Simulation summary

When the point defect Ir(Al) in 2H-aluminum nitride (charge -2, spin 1, about C3v symmetry, nucleus: Al with 4 N at 1.83 to 1.93 Å, 3.09 Å from the atom with the most spin, mean of 6 alike) is calculated with hybrid DFT (HSE06) (remark: the isotropic part lacks core polarization), the principal ²⁷Al hyperfine coupling of smallest magnitude is -1.32 MHz, the intermediate-magnitude principal component of A(²⁷Al) is -3.13 MHz and the principal ²⁷Al hyperfine coupling of largest magnitude is -3.45 MHz. We ran hybrid DFT (HSE06) on the point defect Ru(Al) in alpha-alumina (charge +2, spin 3/2, about C3 symmetry, nucleus: Al with 6 O at 1.80 to 2.06 Å, 2.88 Å from the atom with the most spin, mean of 3 alike) (remark: the isotropic part lacks core polarization) and found that its principal ²⁷Al hyperfine coupling of smallest magnitude is 3.34 MHz, its intermediate-magnitude principal component of A(²⁷Al) is 3.48 MHz and its principal ²⁷Al hyperfine coupling of largest magnitude is 6.36 MHz.